DFT results

pyrochlore Y2Ge2O7 [Fd-3m], Gd on Y's site, in the growth that favours it most; r²SCAN with HSE06 band edges; formation energy E_f of the defect with charge 0 for a Fermi level at the top of the valence band 0.11 eV
TiSiO4 [F-43m], Nb on Ti's site, in the growth that favours it most; r²SCAN with HSE06 band edges (remark: further charges may be stable); formation energy E_f of the defect with charge +1 for a Fermi level at the top of the valence band -2.97 eV; formation energy E_f of the defect with charge 0 for a Fermi level at the top of the valence band 1.63 eV; formation energy E_f of the defect with charge -1 for a Fermi level at the top of the valence band 7.74 eV
cubic diamond (carbon), Sn on a lattice site, under the most favorable growth conditions for the defect; r²SCAN with HSE06 band edges; formation energy E_f of the defect with charge 0 for a Fermi level at the top of the valence band 13.80 eV
Gd2S3-type Y2O3 [Pnma], Mn on Y's site, site 4c at 0.26 0.25 0.95, in the growth that favours it most; r²SCAN with HSE06 band edges (remark: further charges may be stable); formation energy E_f of the defect with charge +4 for a Fermi level at the top of the valence band -1.57 eV; formation energy E_f of the defect with charge +3 for a Fermi level at the top of the valence band -1.80 eV; formation energy E_f of the defect with charge +2 for a Fermi level at the top of the valence band -1.38 eV; formation energy E_f of the defect with charge 0 for a Fermi level at the top of the valence band 1.68 eV
Ca5Ge3O11 [P-1], Sb-on-Ge substitution, 2i site at (0.21, 0.21, 0.02), under the growth conditions most favorable for the defect; r²SCAN with HSE06 band edges; formation energy E_f of the defect with charge +1 for a Fermi level at the top of the valence band -1.81 eV; formation energy E_f of the defect with charge 0 for a Fermi level at the top of the valence band 1.75 eV; formation energy E_f of the defect with charge -1 for a Fermi level at the top of the valence band 4.52 eV
KNaLaNbO5 [P4/nmm], Na monovacancy, under the most favorable growth conditions for the defect; r²SCAN with HSE06 band edges; formation energy E_f of the defect with charge +2 for a Fermi level at the top of the valence band 0.15 eV
tetragonal barium peroxide [I4/mmm], H interstitial, equilibrated with the crystal's decomposition phases; r²SCAN with HSE06 band edges; formation energy E_f of the defect with charge +1 for a Fermi level at the top of the valence band 0.66 eV
beta-AgVO3 [Cm], Mo on V's site, site 2a at 0.42 0 0.64, in equilibrium with the phases into which the crystal would decompose; r²SCAN with HSE06 band edges; formation energy E_f of the defect with charge +1 for a Fermi level at the top of the valence band -1.26 eV; formation energy E_f of the defect with charge 0 for a Fermi level at the top of the valence band 1.02 eV
Nb9O21(PO4) [I-4], Hf on Nb's site, site 8g at 0.11 0.22 -0.01, in the growth that favours it most; r²SCAN with HSE06 band edges (remark: By its imaginary polar vibration the perfect crystal would distort at 0 K, and these numbers are for the undistorted form); formation energy E_f of the defect with charge -1 for a Fermi level at the top of the valence band 2.81 eV
CaSn2F6 [P-1], O-on-F substitution, 2i site at (0.41, 0.94, 0.11), under the growth conditions most favorable for the defect; r²SCAN+rVV10 with HSE06 band edges; formation energy E_f of the defect with charge +2 for a Fermi level at the top of the valence band -0.47 eV
β-Si3N4 [P63/m], Gd on Si's site, in the growth that favours it most; r²SCAN with HSE06 band edges; formation energy E_f of the defect with charge 0 for a Fermi level at the top of the valence band 5.38 eV; formation energy E_f of the defect with charge -1 for a Fermi level at the top of the valence band 6.65 eV
AgCuAl2Se4 [I-42m], Gd-on-Ag substitution, under the most favorable growth conditions for the defect; r²SCAN with HSE06 band edges; formation energy E_f of the defect with charge +2 for a Fermi level at the top of the valence band 0.65 eV
YAG (YAG) [Ia-3d], Ti-on-Y substitution, under the most favorable growth conditions for the defect; r²SCAN with HSE06 band edges; formation energy E_f of the defect with charge 0 for a Fermi level at the top of the valence band 0.90 eV
YOF [Pnma], Ni on Y's site, in the growth that favours it most; r²SCAN with HSE06 band edges; formation energy E_f of the defect with charge +1 for a Fermi level at the top of the valence band 0.79 eV
Ca3Zn3Te2O12 [Ia-3d], Ca on Zn's site, in the growth that favours it most; r²SCAN with HSE06 band edges; formation energy E_f of the defect with charge +1 for a Fermi level at the top of the valence band 0.62 eV
Mg2Ge3O8 [C2/m], O self-interstitial, under the most favorable growth conditions for the defect; r²SCAN with HSE06 band edges; formation energy E_f of the defect with charge +2 for a Fermi level at the top of the valence band 0.81 eV
Sr3ZnPtO6 [R-3c], Pt-on-Zn antisite, under the most favorable growth conditions for the defect; r²SCAN with HSE06 band edges; formation energy E_f of the defect with charge +1 for a Fermi level at the top of the valence band -0.56 eV; formation energy E_f of the defect with charge 0 for a Fermi level at the top of the valence band 0.32 eV
Hg(NO3)(OH) [P21/c], H vacancy, in equilibrium with the phases into which the crystal would decompose; r²SCAN+rVV10 with HSE06 band edges; formation energy E_f of the defect with charge +1 for a Fermi level at the top of the valence band 0.25 eV; formation energy E_f of the defect with charge 0 for a Fermi level at the top of the valence band 1.43 eV; formation energy E_f of the defect with charge -1 for a Fermi level at the top of the valence band 2.91 eV
AgIn3P2Se2 [P-4m2], Gd-on-Ag substitution, under the most favorable growth conditions for the defect; r²SCAN+rVV10 with HSE06 band edges (remark: further charges may be stable); formation energy E_f of the defect with charge +2 for a Fermi level at the top of the valence band 0.28 eV; formation energy E_f of the defect with charge +1 for a Fermi level at the top of the valence band 1.18 eV; formation energy E_f of the defect with charge 0 for a Fermi level at the top of the valence band 2.11 eV
Hf2(CN2)N2 [P-3m1], Ni-on-Hf substitution, equilibrated with the crystal's decomposition phases; r²SCAN with HSE06 band edges; formation energy E_f of the defect with charge -4 for a Fermi level at the top of the valence band 12.77 eV
witherite (barium carbonate), Cu interstitial, under the most favorable growth conditions for the defect; r²SCAN with HSE06 band edges (remark: further charges may be stable); formation energy E_f of the defect with charge +2 for a Fermi level at the top of the valence band -1.76 eV; formation energy E_f of the defect with charge +1 for a Fermi level at the top of the valence band -0.72 eV
tantalum pentoxide (Ta2O5) [Cm], O self-interstitial, under the most favorable growth conditions for the defect; r²SCAN with HSE06 band edges (remark: further charges may be stable); formation energy E_f of the defect with charge +3 for a Fermi level at the top of the valence band -1.43 eV; formation energy E_f of the defect with charge +2 for a Fermi level at the top of the valence band -0.76 eV
B-niobium pentoxide [C2/c], Nb monovacancy, under the most favorable growth conditions for the defect; r²SCAN with HSE06 band edges; formation energy E_f of the defect with charge -3 for a Fermi level at the top of the valence band 13.26 eV; formation energy E_f of the defect with charge -5 for a Fermi level at the top of the valence band 17.02 eV
BaBe2Si2O7 [Pmn21], La on Ba's site, in the growth that favours it most; r²SCAN with HSE06 band edges (remark: further charges may be stable); formation energy E_f of the defect with charge +1 for a Fermi level at the top of the valence band -3.73 eV
double perovskite strontium aluminum niobate, vanadium-on-Nb substitution, under the most favorable growth conditions for the defect; r²SCAN with HSE06 band edges; formation energy E_f of the defect with charge +2 for a Fermi level at the top of the valence band 0.01 eV; formation energy E_f of the defect with charge +1 for a Fermi level at the top of the valence band 0.25 eV; formation energy E_f of the defect with charge 0 for a Fermi level at the top of the valence band 0.89 eV; formation energy E_f of the defect with charge -1 for a Fermi level at the top of the valence band 3.66 eV; formation energy E_f of the defect with charge -2 for a Fermi level at the top of the valence band 7.24 eV; formation energy E_f of the defect with charge -3 for a Fermi level at the top of the valence band 11.98 eV
BiO(IO3) [Pca21], Sn on Bi's site, in equilibrium with the phases into which the crystal would decompose; r²SCAN+rVV10 with HSE06 band edges (remark: further charges may be stable); formation energy E_f of the defect with charge +1 for a Fermi level at the top of the valence band 0.75 eV
LiNbO3-type zinc metastannate, Al-on-Zn substitution, under the most favorable growth conditions for the defect; r²SCAN with HSE06 band edges (remark: further charges may be stable); formation energy E_f of the defect with charge 0 for a Fermi level at the top of the valence band 0.55 eV
orthorhombic calcium zirconate, O self-interstitial, under the most favorable growth conditions for the defect; r²SCAN with HSE06 band edges; formation energy E_f of the defect with charge +4 for a Fermi level at the top of the valence band 0.89 eV; formation energy E_f of the defect with charge +3 for a Fermi level at the top of the valence band -0.11 eV; formation energy E_f of the defect with charge +2 for a Fermi level at the top of the valence band 0.51 eV
Sr3P6O6N8 [P-3], O-on-N antisite, 6g site at fractional coordinates 0.03, 0.33, 0.39, in equilibrium with the competing phases the host would decompose into; r²SCAN with HSE06 band edges; formation energy E_f of the defect with charge +1 for a Fermi level at the top of the valence band -1.42 eV; formation energy E_f of the defect with charge 0 for a Fermi level at the top of the valence band 2.62 eV; formation energy E_f of the defect with charge -1 for a Fermi level at the top of the valence band 5.55 eV
CaIn2O4 [Fd-3m], Pm on Ca's site, in the growth that favours it most; r²SCAN with HSE06 band edges (remark: further charges may be stable); formation energy E_f of the defect with charge 0 for a Fermi level at the top of the valence band 0.89 eV
Bi3Ga5O12 [Ia-3d], Ga self-interstitial, under the most favorable growth conditions for the defect; r²SCAN with HSE06 band edges (remark: further charges may be stable); formation energy E_f of the defect with charge +2 for a Fermi level at the top of the valence band 0.53 eV
Sr2GeO4 [Pna21], Cl on O's site, site 4a at 0.14 0.33 0.61, in the growth that favours it most; r²SCAN with HSE06 band edges; formation energy E_f of the defect with charge +1 for a Fermi level at the top of the valence band -0.95 eV